Computed values

Task: estimate the DD-PBE0 on HSE06 geometries result for a C dopant on an O site neighboring a Ti dopant on a Zr site in monoclinic ZrO₂ (q = +1, S = 1/2, 3-fold coordinated O site with a mean Zr–O distance of 2.09 Å, approximate C1 symmetry) (remark: this charge is never the stable one).
Answer: spin population summed over all C atoms 0.59 electrons, spin population summed over all O atoms 0.25 electrons, spin population summed over all Ti atoms 0.09 electrons and spin population summed over all Zr atoms 0.07 electrons